compound; space group; case; functional; remark; top zone-centre optical mode [1/cm]
rock-salt ScS; Fm-3m; +3.6% uniaxial strain along [110]; HSEsol; without LO-TO splitting; 346